First-principles data

SrMg2Te3 (Pnma)
functional: r2SCAN+rVV10
formation energy: -1.28 eV/atom